HISS gives δ′-niobium mononitride (uniaxially strained by +1.5% along [1$\bar{1}$00], zero transverse strain) a softest optical mode frequency at q = 0 (negative if unstable) of 178.7 1/cm. BEEF-vdW gives rhombohedral Ga$_{5}$PAsSb$_{3}$ (R3m) (under biaxial strain of +1.6% in the (10$\bar{1}$0) plane) a softest optical mode frequency at q = 0 (negative if unstable) of 36.27 1/cm. PBEsol gives hexagonal Pd-Al compound PdAl$_{2}$ (P$\bar{6}$2m) an incompressibility of 131 GPa. TPSS gives trigonal hafnium vanadium aluminum carbide Hf$_{3}$VAl$_{2}$C$_{2}$ (P3m1) (remark: doubtful: the average over energy may be far from the value at the Fermi level itself, and can even change the other way) a near-Fermi-level density of states (DOS, window half-width ≈ 0.2 eV) of 0.459 states/eV per atom.